Computed values

According to DFT (PBEsol), the (010) surface plane of ZnHg2Mg2Te5 (space group Cm) (6.8 Å thick) has a nearest-neighbor distance averaged over all atoms of 2.697 Å, a film thickness t from the outermost nuclear positions of 5.117 Å and a separation of the closest pair of atoms of 2.569 Å.

At the DFT (PBEsol) level, a two-dimensional (2D) nanosheet of Pb2TeSe shows a nearest-neighbor distance averaged over all atoms of 2.895 Å, a z_max − z_min of the atomic positions of 3.517 Å, a unit-cell edge length a of 6.275 Å, a b-axis length of 6.298 Å, a mean bond length at the Se site for 5-fold coordination of 3.072 Å and a mean bond length at the Te site for 5-fold coordination of 3.144 Å.

According to DFT (PBEsol), the (100) surface of HfZrAs4 (space group Pmn21) (5.5 Å film) has a nearest-neighbor distance averaged over all atoms of 2.678 Å, a film thickness t from the outermost nuclear positions of 4.211 Å and a separation of the closest pair of atoms of 2.614 Å.

At the DFT (PBEsol) level, the (010) surface plane of GeSiO4 (space group Cmmm) (12.3 Å thick) shows a nearest-neighbor distance averaged over all atoms of 1.805 Å, a film thickness t from the outermost nuclear positions of 11.65 Å and a separation of the closest pair of atoms of 1.708 Å.

At the DFT (r2SCAN) level, a two-dimensional (2D) nanosheet of Bi5SbSe9 shows a nearest-neighbor distance averaged over all atoms of 2.871 Å, a z_max − z_min of the atomic positions of 6.995 Å, a unit-cell edge length a of 4.135 Å, a b-axis length of 21.51 Å and a mean bond length at the Se site for 3-fold coordination of 2.917 Å.

According to DFT (PBEsol), a two-dimensional (2D) nanosheet of Mo4SeS3Te4 has a nearest-neighbor distance averaged over all atoms of 2.514 Å, a z_max − z_min of the atomic positions of 3.531 Å, a unit-cell edge length a of 6.659 Å, a mean bond length at the Se site for 3-fold coordination of 2.538 Å and a mean bond length at the S site for 3-fold coordination of 2.409 Å.

At the DFT (r2SCAN) level, the (010) surface plane of MoHfO5 (space group Cm) (7.7 Å thick) shows a nearest-neighbor distance averaged over all atoms of 1.853 Å, a film thickness t from the outermost nuclear positions of 7.988 Å and a separation of the closest pair of atoms of 1.681 Å.

At the DFT (PBE) level, the (111) surface plane of Cd3Mg (space group Pm-3m) (5.1 Å thick) shows a nearest-neighbor distance averaged over all atoms of 3.141 Å, a film thickness t from the outermost nuclear positions of 2.796 Å and a separation of the closest pair of atoms of 3.137 Å.

At the DFT (PBEsol) level, the (001) surface plane of rock-salt BaO (space group Fm-3m) (14.0 Å thick) shows a nearest-neighbor distance averaged over all atoms of 2.654 Å, a film thickness t from the outermost nuclear positions of 11.01 Å and a separation of the closest pair of atoms of 2.596 Å.

At the rev-vdW-DF2 level, a two-dimensional (2D) nanosheet of CrOCl (space group Pmmn) (layer count 2) shows a nearest-neighbor distance averaged over all atoms of 2.091 Å, a z_max − z_min of the atomic positions of 12.86 Å and an average layer-to-layer distance of 7.773 Å.

According to PBE+D3(BJ), a two-dimensional (2D) nanosheet of HfSeTe (space group P3m1) (layer count 2) has a nearest-neighbor distance averaged over all atoms of 2.737 Å, a z_max − z_min of the atomic positions of 9.771 Å and an average layer-to-layer distance of 6.392 Å.

According to DFT (PBEsol), the (010) surface plane of Nb2AsP (space group Pc) (4.8 Å thick) has a nearest-neighbor distance averaged over all atoms of 2.512 Å, a film thickness t from the outermost nuclear positions of 4.042 Å and a separation of the closest pair of atoms of 2.434 Å.